r2SCAN meta-GGA predicts that hexagonal BaCaPd4In2 (P-6m2) has a closest Pd–In contact distance of 2.72 Å, a closest Ca–Pd contact distance of 2.86 Å and a closest Ba–Pd contact distance of 3.37 Å.
r2SCAN meta-GGA predicts that tetragonal Ni5Ir4 (I4/mmm) has a shortest Ni–Ni distance of 2.56 Å and a closest Ni–Ir contact distance of 2.58 Å.
r²SCAN+rVV10 gives Ta7Te12 (C2/m) a closest Ta–Te contact distance of 2.75 Å.
r2SCAN meta-GGA predicts that rhombohedral K6IrF12 (R-3) has a closest Ir–F contact distance of 1.89 Å and a closest K–F contact distance of 2.51 Å.
r2SCAN meta-GGA gives metavariscite-type InPO4·2H2O a closest H–O contact distance of 0.98 Å, a closest P–O contact distance of 1.54 Å and a closest In–O contact distance of 2.11 Å.
r2SCAN meta-GGA predicts that ZnIn14Ga (Cmmm) has a closest Zn–In contact distance of 3.06 Å, a shortest In–In distance of 3.16 Å and a closest In–Ga contact distance of 3.17 Å.
r2SCAN meta-GGA predicts that tetragonal La6PtAg (I4/mmm) has a closest La–Ag contact distance of 3.22 Å, a closest La–Pt contact distance of 3.22 Å and a shortest La–La distance of 3.55 Å.
r²SCAN+rVV10 predicts that triclinic C26H36CoN2O14 (P-1) has a closest H–O contact distance of 0.97 Å, a closest H–C contact distance of 1.08 Å, a closest C–O contact distance of 1.26 Å, a closest N–C contact distance of 1.34 Å, a shortest C–C distance of 1.38 Å and a closest Co–O contact distance of 2.04 Å.
r²SCAN+rVV10 predicts that triclinic C15H12N2O4 (P-1) has a closest H–N contact distance of 1.02 Å, a closest C–H contact distance of 1.08 Å, a closest C–O contact distance of 1.22 Å, a closest O–N contact distance of 1.23 Å and a shortest C–C distance of 1.38 Å.
r2SCAN meta-GGA gives triclinic Ag6In3Ga2 (P-1) a closest Ag–Ga contact distance of 2.66 Å and a closest Ag–In contact distance of 2.81 Å.
r2SCAN meta-GGA gives tetragonal Sc2Co5GaB2 (P4/mbm) a closest Co–B contact distance of 2.05 Å, a closest Co–Ga contact distance of 2.50 Å and a closest Sc–B contact distance of 2.50 Å.
r²SCAN+rVV10 predicts that triclinic SnN2F4 (P-1) has a shortest N–N distance of 1.09 Å and a closest Sn–F contact distance of 1.89 Å.
r2SCAN meta-GGA predicts that orthorhombic Rb2GaB5O10·4H2O (C222_1) has a closest H–O contact distance of 0.97 Å, a closest B–O contact distance of 1.35 Å, a closest Ga–O contact distance of 1.83 Å and a closest Rb–O contact distance of 2.91 Å.
r2SCAN meta-GGA predicts that tetragonal Sr2RhPtN (P4/mmm) has a closest Rh–N contact distance of 1.87 Å, a closest Sr–N contact distance of 2.67 Å and a closest Sr–Pt contact distance of 3.26 Å.
r²SCAN+U predicts that tetragonal K2CoWO2(PO4)2 (P4_12_12) has a closest P–O contact distance of 1.51 Å, a closest W–O contact distance of 1.76 Å, a closest Co–O contact distance of 2.06 Å and a closest K–O contact distance of 2.65 Å.
r2SCAN meta-GGA predicts that orthorhombic La2Pd8P (Amm2) has a closest Pd–P contact distance of 2.27 Å, a shortest Pd–Pd distance of 2.68 Å and a closest La–Pd contact distance of 2.98 Å.
r2SCAN meta-GGA predicts that Zr2V4Si3C3 (C2/c) has a closest V–C contact distance of 2.00 Å, a closest Zr–C contact distance of 2.29 Å and a shortest Si–Si distance of 2.60 Å.
r²SCAN+U gives triclinic CuNi2TeO6 (P1) a closest Te–O contact distance of 1.89 Å, a closest Cu–O contact distance of 1.95 Å and a closest Ni–O contact distance of 2.00 Å.
r2SCAN meta-GGA predicts that La2Rh3CuAl4 (P-4m2) has a closest Cu–Al contact distance of 2.47 Å, a closest Rh–Al contact distance of 2.47 Å and a closest La–Rh contact distance of 3.29 Å.
r2SCAN meta-GGA gives monoclinic TaO(PO4) (Cc) a closest P–O contact distance of 1.52 Å and a closest Ta–O contact distance of 1.88 Å.
r2SCAN meta-GGA predicts that cubic ScHfCo2 (Fm-3m) has a closest Hf–Co contact distance of 2.73 Å and a closest Sc–Co contact distance of 2.73 Å.
r²SCAN+rVV10 predicts that orthorhombic AmICl (Pnma) has a closest Am–Cl contact distance of 2.97 Å and a closest Am–I contact distance of 3.39 Å.
r2SCAN meta-GGA predicts that Zr2Rh6B (Fm-3m) has a closest Rh–B contact distance of 2.06 Å and a closest Zr–Rh contact distance of 2.83 Å.
r2SCAN meta-GGA predicts that orthorhombic Na2YMoO4(PO4) (Ibca) has a closest P–O contact distance of 1.53 Å, a closest Mo–O contact distance of 1.76 Å, a closest Na–O contact distance of 2.27 Å and a closest Y–O contact distance of 2.28 Å.